When Be diffusing by the vacancy mechanism in cubic tantalum metal (Ta) (Im$\bar{3}$m, cubic) (on the Ta sublattice, in a pair with one Ta vacancy) is calculated with optB86b-vdW on r2SCAN geometries (remark: not checked against measurements), the migration barrier in all three dimensions is 0.90 eV, the maximum saddle-point energy of the dopant-moving jumps, with the lowest dopant–vacancy pair as zero is 0.79 eV and the binding energy of the solute–vacancy pair (positive values mean binding) is 0.47 eV.
When solid Cr(C13H14)(CO)3 (C13H14 has SMILES C=CCC1C(C)=Cc2ccccc21) (4 formula units per primitive cell of the P21/c molecular crystal) is calculated with r2SCAN-D4//rev-vdW-DF2 (remark: the same calculation in rev-vdW-DF2 missed its lab check on differences between like compounds), the static-lattice sublimation energy is 123.7 kJ mol⁻¹, the heat of sublimation at 298 K (approximated as static energy − 2RT) is 118.8 kJ mol⁻¹ and the D4 term of the sublimation energy excluding zero-point and thermal effects is 67.2 kJ mol⁻¹.
We ran DD-r2SCAN on a defect pair of a Se substitutional on As and a vacant Ga site in zinc-blende gallium(III) arsenide (F$\bar{4}$3m, cubic) (minimum-energy configuration at every charge state) and found that its P$_{min}$ (q = -1, E$_F$ at VBM), lowest principal value of the elastic dipole tensor P$_{ij}$ (P > 0 for expansion) is -9.3 eV, its elastic dipole P$_{mid}$ (intermediate eigenvalue, positive for outward expansion of the crystal), charge -1, E$_F$ = VBM is -3.7 eV and its largest principal value of the elastic dipole tensor in charge state -1 with the Fermi level at the VBM (positive for lattice expansion) is -2.4 eV.
When a Sb substitutional on Ga in alpha-gallium(III) nitride (charge state +1, 1 unpaired electron, free-carrier scattering neglected, defect concentration 1 × 10²⁰ cm⁻³) is calculated with r2SCAN + T-matrix and Boltzmann transport (remark: this method missed its lab check on dopants that give free carriers; leaves out scattering by the defect's spin or reorientation), the average mass-only phonon-defect scattering rate at 1 THz is 0.027 ns⁻¹, the average mass-only phonon-defect scattering rate at 1.5 THz is 0.15 ns⁻¹, the average mass-only phonon-defect scattering rate at 2 THz is 0.58 ns⁻¹, the average mass-only phonon-defect scattering rate at 3 THz is 5.7 ns⁻¹, the average mass-only phonon-defect scattering rate at 4 THz is 45 ns⁻¹ and the average mass-only phonon-defect scattering rate at 6 THz is 22 ns⁻¹.
We ran BEEF-vdW on rescaled rev-vdW-DF2 geometries on F in a subsurface interstice of the Mo/Si-terminated tetragonal MoSi$_2$(110) slab (3 F* per cell, areal density 5.6 nm⁻², weakest-binding one moved to its minimum-energy site 2.15–4.3 Å under the surface, other F* staying adsorbed) (remark: the same calculation in rev-vdW-DF2 missed its lab check on pure metals; run without spin, though it may be magnetic; metastable, as a structure with a displaced host atom lies over 1 eV lower) and found that its relative energy vs. surface F is 5.21 eV.
When an In atom (bonded to 6 O; 2.34 Å from the defect) at interstitial H (charge -1; as a hydroxyl; nearest metals In at 2.3 Å, In at 2.7 Å, In at 2.7 Å, In at 2.8 Å and In at 3.1 Å) in amorphous In$_2$O$_3$ is calculated with r²SCAN (remark: such values missed their lab check, which had only other elements; a learned potential made the glass; it may ionize in a larger cell; metals trap two of the electrons, and in HSE06 such forms are almost never as stable as charge +1; includes a lasting rearrangement of the glass), the indium-115 quadrupolar coupling C_Q is 85 MHz and the quadrupolar asymmetry is 0.77.
When the surface reaction Al(CH$_3$)$_2$F_ads → Al(CH$_3$)F_ads + CH$_3$_ads over Pt(111) is calculated with harmonic transition-state theory on rev-vdW-DF2 (remark: this method missed its lab check on barriers; a bond is so stretched that an adsorbate may be little more than its pieces; further bonds break past the saddle), the 200 °C forward rate constant, log10(k/s⁻¹) is 11.9, the 300 °C forward rate constant, log10(k/s⁻¹) is 12.0, the 400 °C forward rate constant, log10(k/s⁻¹) is 12.1 and the log10 of the reverse rate coefficient in s⁻¹ per surface site at 300 °C, for unit coverages of the reacting species is 7.2.
When a C atom (bonded to 3 H and C; one of 2 alike) of intact adsorbed iPrOH on hydroxylated hexagonal La2O3(0001), with 10.0 OH per nm² (coverage 0.83 per nm²) is calculated with r2SCAN on r2SCAN+rVV10 geometries (remark: one of several forms of this termination; the surface is metastable, as it has a lower form; a little less sure, as it converged slowly), the final-state partial charge on C from Bader analysis, including the charge of the core hole is -1.10 e and the number of electrons gained by the adsorbate on core-hole formation from Bader analysis, which overestimates the charge transfer is 0.10.
We ran harmonic transition-state theory on RPBE//rev-vdW-DF2 on decomposition of SiH$_2$Cl$_2$* to SiH$_2$Cl* + Cl* on Ni/Si-terminated NiSi(111) preloaded with 1.9 (EtCp)/nm² (1.54 nm² of surface per periodic cell) (remark: only an estimate, as no saddle converged) and found that its log10 of the reverse rate coefficient in s⁻¹ per surface site at 300 °C, for unit coverages of the reacting species is -1.8.
When a Zn atom (bonded to 4 O; 2.91 Å from the defect) at an O vacancy holding one H (charge +1; as H on metal; the missing O was bonded to 1 Ga and 2 Zn; nearest metals Zn at 1.8 Å, Ga at 1.8 Å, Ga at 2.8 Å, Zn at 2.9 Å and Zn at 3.4 Å) in amorphous phase of In-Ga-Zn-O with 1:3:6 cation stoichiometry is calculated with LAK on r2SCAN geometries (remark: such values missed their lab check; a learned potential made the glass), the C_Q(⁶⁷Zn) is -20.0 MHz.
When gaseous WO2(OtBu)2⁺ (doublet, cation of: bis(tert-butoxo)dioxotungsten) is calculated with ωB97X-D3(BJ), the max Hirshfeld ρ$_{spin}$ (one lone O on the central W) is 0.88 and the Hirshfeld spin population on each tert-butoxo ligand is 0.00.
When a free-standing (10$\bar{1}$0) slab, 1.17 nm thick, of hexagonal ruthenium metal (Ru) (P6$_3$/mmc, hexagonal) (10 atomic layers thick, both surfaces Ru-terminated and cut 0.78 Å above the subsurface layer, ordered Cl overlayer of 8.7 atoms nm⁻² on top, T = 300 K, current in the [0001] direction) is calculated with PBEsol on rescaled r2SCAN geometries (remark: not checked against measurements; functionals differ widely on its moments; the adsorbed atoms are so close that they probably repel and overlap), the width-normalised ballistic conductance for a chemical potential shift of -0.2 eV is 14.0 G₀/nm, the width-normalised ballistic conductance for a chemical potential shift of -0.1 eV is 14.1 G₀/nm, the width-normalised ballistic conductance for a chemical potential shift of +0.1 eV is 14.4 G₀/nm and the width-normalised ballistic conductance for a chemical potential shift of +0.2 eV is 16.9 G₀/nm.
We ran harmonic transition-state theory on rev-vdW-DF2 on the surface step SiCl$_4$* → SiCl$_3$* + Cl* on the Ni termination of δ-Ni$_2$Si(100) (cell axes b < a < c) covered beforehand with 5.7 CO per nm² (1.05 nm² of surface per periodic cell) (remark: this method missed its lab check on clean surfaces' barriers; the layer rearranges into a higher form than its reference, and a lower one may exist; any barrier to entering the layer is left out; may be too fast, as any rise to the separated fragments isn't counted) and found that its log₁₀ of the reaction probability per gas-surface collision at 300 °C, without blocking by the layer is -5.5.
We ran r²SCAN on cleavage fracture on a (111) plane decorated with Mg_Ir substitutional defects in cubic iridium (Ir) (Fm$\bar{3}$m, cubic) (3.91 Mg atoms/nm² (1 per 4 primitive surface cells), charge-neutral supercell, cleaved between atomic layers 2.22 Å apart) (remark: not checked against measurements) and found that its change in unrelaxed cleavage energy per Mg atom with respect to the pristine crystal is 0.00 eV, its peak tensile stress in unrelaxed cleavage is 40.4 GPa and its change in peak cohesive stress (σ$_{max}$ − σ$_{max}$,pure)/σ$_{max}$,pure is -4.8 %.
When antiferroelectric orthorhombic (Pbca) ZrO$_2$ doped with nitrogen at 3.12% of the anion sites and compensated by vacancies at 1.56% of the oxygen sites (in-plane lattice fixed to that of the (001)-oriented polar phase under +2% biaxial strain, own lowest-energy orientation, Zr$_{32}$O$_{61}$N$_2$ supercell) is calculated with r²SCAN (remark: not checked against measurements), the calculated VBM–CBM gap (counting any defect levels) is 3.61 eV.
We ran HSE06 on r2SCAN geometries on an O atom (bonded to 2 Ga and 1 Zn; 3.69 Å from the defect) at interstitial H (charge +1; as a hydroxyl; nearest metals Ga at 2.2 Å, Ga at 2.4 Å, Zn at 2.5 Å, Zn at 2.7 Å and Zn at 2.9 Å) in amorphous gallium zinc oxide with an atomic Ga:Zn ratio of 1:2 (remark: such values missed their lab check; a learned potential made the glass) and found that its ¹⁷O QCC (C_Q) is 4.77 MHz.
We ran RPBE//rev-vdW-DF2 on Al(CH3)2Cp adsorbed on Al/Ru-terminated RuAl(110) (remark: the same calculation in rev-vdW-DF2 missed its lab check; an adsorbate's ring lies on the surface, and has nearly left its metal; some starts fell apart, so it may be short-lived) and found that its formation energy (against Al(CH3)2Cp(g)) is -1.01 eV and its E$_{form}$ (ref. Al(s), CH$_4$(g), H$_2$(g)) is 6.80 eV.
When an H atom (neighbours Zn at 1.68 Å (which has 3 O), Ga at 1.69 Å (4 O); nearest O at 2.33 and 2.41 Å) at an O vacancy with one H 2.5 Å away (charge 0; as H on metal; the missing O was bonded to 1 In, 1 Ga and 1 Zn; the metals nearest to the vacant site are In at 2.0 Å, Zn at 2.2 Å, In at 2.6 Å, Ga at 3.1 Å and Zn at 3.1 Å) in low-density a-InGaZnO$_4$ (ρ = 5.24 g/cm³) is calculated with LAK on r2SCAN geometries (remark: a learned potential made the glass; this form is never the stable one in HSE06), the integrated s spin density within the atom's PAW sphere is 0.010 electrons.
We ran B3LYP-D4/C-PCM on the second intermediate species in Si–N bond rupture through attack of OH⁻ on SiF$_3$-NHSiH$_3$ (a molecular model of silicon nitride) in aqueous medium (4 further explicit waters, etchant at 1 mol/L, associative path; at this point: adduct) and found that its Si–N distance to the leaving group is 1.968 angstrom, its internuclear separation R(Si–O) of the new bond is 1.617 angstrom and its angle subtended at the central atom by the added group and the leaving group is 94 deg.
We ran PW6B95-D3(BJ)//ωB97X-D3(BJ) on the gas-phase proton-transfer ligand exchange between SnCl$_2$ and HN(CH$_3$)$_2$ forming Sn(N(CH$_3$)$_2$)Cl + HCl and found that its Δ$_r$H(298 K) is 75.5 kJ mol⁻¹.
When the gas-phase dissociative ionization e⁻ + Pt(MeCp)HMe2 → Pt(MeCp)HMe + CH3⁺ + 2 e⁻ is calculated with B2GP-PLYP-D3(BJ)//ωB97X-D3(BJ) (remark: not checked against measurements), the reaction threshold energy from thermochemistry at 0 K is 12.18 eV.
When a wurtzite Al$_{0.67}$Sc$_{0.33}$N(0001) thin-film capacitor with its top and bottom Pt(111) electrodes shorted together (8 cation planes, ordered alloy with zigzag minority-cation chains, fcc Pt in-plane strained to the film, abrupt interfaces and one domain, metal atoms of the top electrode's first plane replaced by Ta, polarization pointing into the film from the top interface) is calculated with HSE06 band edges on the r2SCAN+rVV10 line-up (remark: this method missed its lab check; an electrode reconstructed), the n-type Schottky barrier with polarisation pointing away from the interface is 1.14 eV, the conduction-band offset from the electrode Fermi level (P toward the interface) is 2.61 eV, the hole Schottky barrier height with polarization pointing away from the interface is 3.18 eV and the hole barrier Φ$_h$ at the interface with positive bound polarization charge is 1.71 eV.
When monoclinic zirconium dioxide (ZrO$_2$) (P2$_1$/c, monoclinic) (baddeleyite, a < b < c, β = 99°, uniaxial tensile stress along [100]) is calculated with RPBE, the true stress at 1% tensile strain is 2.17 GPa, the true stress at 2.5% tensile strain is 5.42 GPa, the true stress at 3.8% tensile strain is 8.01 GPa, the true stress at 4.4% tensile strain is 9.25 GPa, the true stress at 5% tensile strain is 10.5 GPa and the true stress at 5.6% tensile strain is 11.5 GPa.
We ran DD-r2SCAN on a Sc substitutional on Sn in cassiterite (stannic oxide) (net spin moment: 2 μB for charge +1, 1 μB for charge 0) (remark: such values missed their lab check) and found that its effective phonon energy ħΩ in charge state +1, along the +1/0 configuration coordinate is 28 meV, its Franck–Condon relaxation energy in charge state 0 after a vertical transition from charge state +1 is 1.40 eV, its electron–phonon coupling strength (Huang–Rhys factor) in charge state 0, from the geometry of charge state +1 is 39, its effective phonon energy ħΩ in charge state 0, along the +1/0 configuration coordinate is 32 meV and its emission FWHM at 0 K for electron capture in charge state +1 is 0.55 eV.